{"formula": "GaAs", "case": "point defect Rh_Ga, net magnetization 0 μB (q = +2), 1 μB (q = +1)", "xc": "HSE06", "remark": "one charge would lose its carrier to a band; from an extrapolated curve; such barriers missed their lab check, and real ones can be far lower", "classical capture barrier from the configuration-coordinate curves (electron capture at charge +2) [eV]": 2.04}
{"formula": "beta-Ga2O3", "sg": "C2/m", "case": "Ca on Ga's site next to a vacancy of Ga, on the Ga site with 4 O neighbours at a mean 1.84 Å and the Ga site with 6 O neighbours at a mean 2.00 Å, net spin 0 μB at charge -2 and 1 μB at charge -3, in a metastable form at charge -2", "xc": "r2SCAN", "remark": "one charge is never the lowest (negative U); may be a broken-symmetry spin state; the pair isn't bound at some charges; an unsure charge correction; the host also self-traps holes; from an extrapolated curve; such barriers missed their lab check, and real ones can be far lower", "classical capture barrier from the configuration-coordinate curves (hole capture at charge -3) [eV]": 0.07, "Marcus capture barrier (hole capture at charge -3) [eV]": 0.01}
{"formula": "β-Si3N4", "sg": "P63/m", "case": "B on Si's site next to C on N's site, on the N site with 3 Si neighbours at a mean 1.73 Å, net spin 1 μB at charge +1 and 0 μB at charge 0", "xc": "HISS", "remark": "the carrier changes its orbital on the way; from an extrapolated curve; such barriers missed their lab check, and real ones can be far lower", "classical capture barrier from the configuration-coordinate curves (hole capture at charge 0) [eV]": 0.05}
{"formula": "alpha-Al2O3", "case": "point defect N_i, total spin moment of 1 μB in the 0 charge state and 0 μB in the -1 charge state, with a metastable structure in the -1 charge state", "xc": "HSE06", "remark": "such barriers missed their lab check, and real ones can be far lower", "classical capture barrier from the configuration-coordinate curves (electron capture at charge 0) [eV]": 1.11, "Marcus capture barrier (electron capture at charge 0) [eV]": 1.01, "classical capture barrier from the configuration-coordinate curves (hole capture at charge -1) [eV]": 0.96, "Marcus capture barrier (hole capture at charge -1) [eV]": 0.83}
{"formula": "ordered Hf0.5Zr0.5O2", "sg": "Pc", "case": "Mg_Hf-H_i associate, net magnetization 1 μB (q = -2), 0 μB (q = -3)", "xc": "DD-r²SCAN", "remark": "one charge is never the lowest (negative U); a lower electronic state was found; the pair isn't bound at some charges; one vibration describes it poorly; the carrier moves to other atoms on the way, and a lower barrier may exist; the carrier changes its orbital on the way; the host also self-traps holes; such barriers missed their lab check, and real ones can be far lower", "classical capture barrier from the configuration-coordinate curves (hole capture at charge -3) [eV]": 0.68, "Marcus capture barrier (hole capture at charge -3) [eV]": 0.07}
{"formula": "wurtzite AlN", "sg": "P63mc", "case": "P on Al's site, net spin 1 μB at charge +1 and 0 μB at charge 0, in a metastable form at charge 0", "xc": "HISS", "remark": "one charge is never the lowest (negative U); one vibration describes it poorly; from an extrapolated curve; such barriers missed their lab check, and real ones can be far lower", "classical capture barrier from the configuration-coordinate curves (hole capture at charge 0) [eV]": 1.34}
{"formula": "GaN", "case": "S_N-V_Ga associate, net magnetization 2 μB (q = 0), 1 μB (q = -1)", "xc": "DD-r²SCAN", "remark": "from an extrapolated curve; such barriers missed their lab check, and real ones can be far lower", "classical capture barrier from the configuration-coordinate curves (electron capture at charge 0) [eV]": 0.54, "classical capture barrier from the configuration-coordinate curves (hole capture at charge -1) [eV]": 0.66}
{"formula": "cubic In2O3", "case": "Ti_In-V_In associate, In sites: CN = 6 to O, d_avg = 2.18 Å, and CN = 6 to O, d_avg = 2.19 Å, M = 1 μB (q = +1), 0 μB (q = 0)", "xc": "DD-r²SCAN", "remark": "one charge is never the lowest (negative U); the host also self-traps holes; from an extrapolated curve; such barriers missed their lab check, and real ones can be far lower", "classical capture barrier from the configuration-coordinate curves (hole capture at charge 0) [eV]": 0.13}
{"formula": "Si", "case": "Bi_Si-C_Si associate, net magnetization 1 μB (q = 0), 0 μB (q = -1)", "xc": "HISS", "remark": "from an extrapolated curve; such barriers missed their lab check, and real ones can be far lower", "classical capture barrier from the configuration-coordinate curves (hole capture at charge -1) [eV]": 2.12}
{"formula": "4H-SiC", "sg": "P63mc", "case": "O_C-V_C associate, h and k C sites, moment 0 μB for q = 0 and 1 μB for q = -1, metastable structure for q = 0", "xc": "HISS", "remark": "such barriers missed their lab check, and real ones can be far lower", "classical capture barrier from the configuration-coordinate curves (electron capture at charge 0) [eV]": 0.01, "Marcus capture barrier (electron capture at charge 0) [eV]": 0.01}
{"formula": "diamond (C)", "case": "point defect N_C, net magnetization 1 μB (q = 0), 0 μB (q = -1)", "xc": "HISS", "remark": "from an extrapolated curve; such barriers missed their lab check, and real ones can be far lower", "classical capture barrier from the configuration-coordinate curves (electron capture at charge 0) [eV]": 0.20}
{"formula": "polar orthorhombic HfO2", "sg": "Pca21", "case": "point defect Sc_Hf, net magnetization 2 μB (q = +1), 1 μB (q = 0)", "xc": "r2SCAN", "remark": "the same atoms are lower as another defect; one charge would lose its carrier to a band; from an extrapolated curve; such barriers missed their lab check, and real ones can be far lower", "classical capture barrier from the configuration-coordinate curves (hole capture at charge 0) [eV]": 0.22, "Marcus capture barrier (hole capture at charge 0) [eV]": 0.23}
{"formula": "α-quartz SiO2", "sg": "P3221", "case": "C on O's site next to F on O's site, net spin 0 μB at charge +3 and 1 μB at charge +2", "xc": "DD-r²SCAN", "remark": "one charge is never the lowest (negative U); the pair isn't bound at some charges; an unsure charge correction; such barriers missed their lab check, and real ones can be far lower", "classical capture barrier from the configuration-coordinate curves (hole capture at charge +2) [eV]": 0.14, "Marcus capture barrier (hole capture at charge +2) [eV]": 0.14}
{"formula": "rutile TiO2", "case": "point defect V_Ti, net magnetization 2 μB (q = 0), 1 μB (q = -1)", "xc": "r2SCAN", "remark": "one charge is never the lowest (negative U); one vibration describes it poorly; depends on the cell's size; from an extrapolated curve; such barriers missed their lab check, and real ones can be far lower", "classical capture barrier from the configuration-coordinate curves (electron capture at charge 0) [eV]": 0.01, "Marcus capture barrier (electron capture at charge 0) [eV]": 0.01}
{"formula": "ZnO", "case": "Na_Zn-V_O associate, net magnetization 1 μB (q = 0), 0 μB (q = -1)", "xc": "r2SCAN", "remark": "one charge is never the lowest (negative U); such barriers missed their lab check, and real ones can be far lower", "classical capture barrier from the configuration-coordinate curves (electron capture at charge 0) [eV]": 0.14, "Marcus capture barrier (electron capture at charge 0) [eV]": 0.11, "Marcus capture barrier (hole capture at charge -1) [eV]": 0.00}
{"formula": "Ge", "case": "Al_Ge-N_Ge associate, net magnetization 0 μB (q = 0), 1 μB (q = -1)", "xc": "DD-r²SCAN", "remark": "one charge is never the lowest (negative U); from an extrapolated curve; such barriers missed their lab check, and real ones can be far lower", "classical capture barrier from the configuration-coordinate curves (electron capture at charge 0) [eV]": 0.00}
{"formula": "tetragonal rutile SnO2", "case": "point defect C_O, net magnetization 0 μB (q = 0), 1 μB (q = -1)", "xc": "DD-r²SCAN", "remark": "one charge is never the lowest (negative U); a lower electronic state was found; such barriers missed their lab check, and real ones can be far lower", "classical capture barrier from the configuration-coordinate curves (electron capture at charge 0) [eV]": 0.09, "Marcus capture barrier (electron capture at charge 0) [eV]": 0.09, "classical capture barrier from the configuration-coordinate curves (hole capture at charge -1) [eV]": 0.96, "Marcus capture barrier (hole capture at charge -1) [eV]": 0.86}
{"formula": "GaP", "case": "point defect Ir_Ga, net magnetization 3 μB (q = -1), 2 μB (q = -2)", "xc": "HISS", "remark": "the spin is unsure; from an extrapolated curve; such barriers missed their lab check, and real ones can be far lower", "classical capture barrier from the configuration-coordinate curves (electron capture at charge -1) [eV]": 0.05}
{"formula": "InGaZnO4", "sg": "P2/m", "case": "Al_Ga-V_Zn associate, ordered-cation model, N↑ − N↓ equivalent to 1 μB at q = +1 and 0 μB at q = 0", "xc": "DD-r²SCAN", "remark": "one charge is never the lowest (negative U); from an extrapolated curve; such barriers missed their lab check, and real ones can be far lower", "classical capture barrier from the configuration-coordinate curves (hole capture at charge 0) [eV]": 0.05}
{"formula": "CdTe", "case": "point defect Sb_Cd, net magnetization 1 μB (q = +2), 0 μB (q = +1)", "xc": "DD-r²SCAN", "remark": "such barriers missed their lab check, and real ones can be far lower", "classical capture barrier from the configuration-coordinate curves (electron capture at charge +2) [eV]": 1.54, "Marcus capture barrier (electron capture at charge +2) [eV]": 2.11, "classical capture barrier from the configuration-coordinate curves (hole capture at charge +1) [eV]": 0.00, "Marcus capture barrier (hole capture at charge +1) [eV]": 0.00}